Simulation summary

## Si(100)-(2×1), with one H on each dimer atom, band of the Si-H stretch of SiH bonded to three Si (the 2nd highest in wavenumber of 3 such; 2 modes per cell) at the reacting site after the step Si-H* + Ir(acac)3 → Si-Ir(acac)2* + Hacac, 1.2 nm² cell
PBEsol results
remark: not checked against measurements; the product may have lower forms
infrared intensity I_⊥ (per cell, field perpendicular to the surface plane): 11 km/mol

## (101) surface of α-cristobalite SiO2 with 4.9 Q³ silanols/nm², band of the bend of OH bonded to Si (mixed with the Si-O stretch of OH bonded to Si; motion of the slab's own bonds; 3 modes per cell) at the reacting site before the step O-H* + Hf(OMe)4 → O-Hf(OMe)3* + MeOH, 1.6 nm² surface cell
PBEsol results
remark: not checked against measurements; rough, from few k-points
infrared intensity per cell, sum of the two in-plane polarizations: 330 km/mol